{"formula": "Cu3GaS4", "sg": "I-42m", "xc": "MS-B86bl", "volume [Å³/atom]": 18}
{"formula": "GeS2", "sg": "Ibam", "case": "on the lattice of SiS2", "xc": "r²SCAN+D3(BJ)", "mean distance to the nearest neighbour [Å]": 2.208, "mean distance from the Ge site to its 4 nearest neighbours [Å]": 2.208}
{"formula": "YAg2Si2", "sg": "I4/mmm", "xc": "PET-OMat-S (machine-learned potential)", "remark": "without LO-TO splitting", "highest zone-center phonon frequency [cm-1]": 462}
{"formula": "Cr2FeAl", "sg": "Pmmm", "case": "-2.4% (001) biaxial strain", "xc": "PET-OMat-S (machine-learned potential)", "remark": "without LO-TO splitting", "highest zone-center phonon frequency [cm-1]": 438}
{"formula": "Rb2HgSe2", "sg": "I4/mmm", "xc": "PBEsol", "static dielectric constant": 6}
{"formula": "BaSrV2O7", "sg": "C2", "xc": "vdW-DF2", "hole mass (harmonic mean over directions) [m_e]": 3.336, "highest zone-centre vibration of the computed cell [cm⁻¹]": 849.9}
{"formula": "Cu3Au-type ZrPt3", "xc": "revTPSS", "formation energy [eV/atom]": -1.0, "experiment": "ZrPt3 (P63/mmc): formation enthalpy -552 kJ/mol (298 K)"}
{"formula": "antiperovskite Ni3ZnC", "xc": "optB88-vdW", "volume [Å³/atom]": 11}
{"formula": "ordered Sn0.5Ge0.5Se0.25Te0.75", "sg": "R3m", "xc": "HSE12+SOC", "calculated band gap [eV]": 0.5}
{"formula": "Gd2MnFe2", "sg": "Immm", "case": "at 2.5 GPa", "xc": "PBEsol", "volume [Å³/atom]": 17}
{"formula": "Ba2TaSnO6", "sg": "Fm-3m", "xc": "MACE-MPA-0 (machine-learned potential)", "bulk modulus [GPa]": 91}
{"formula": "V6CrMo3", "sg": "Amm2", "xc": "PET-OMat-S (machine-learned potential)", "volume [Å³/atom]": 14}